WS3 (#221), ε_[111] = +1%, uniaxial; GFN1-xTB (tight binding) (remark: doubtful: the k-mesh, or the interpolation on it, may be too coarse); cell volume per atom 25.5 Å3/atom
Co3Ir3Nb2 (#187); PET-OMat-S (machine-learned potential); cell volume per atom 13.9 Å3/atom
InW3O9 (#183); DFT (PBEsol); cell volume per atom 14.0 Å3/atom
CrPt5 (P4/mmm), -0.5% biaxial strain in the (001) plane; vdW-DF2 (remark: doubtful); cell volume per atom 16.5 Å3/atom